HfAg$_2$BaSeS$_3$ (No. 1); HSE06 (remark: doubtful: it includes the strain energy of another functional's geometry); ΔH$_{mix}$ relative to BaAg$_2$HfSe$_4$ (I222) and BaAg$_2$HfS$_4$ (I222) 2.197 meV per atom